{"compound": "AlScLa2O6", "space_group": "I4/m", "method": "GGA-PBE", "average electron effective mass [m_0]": 0.68}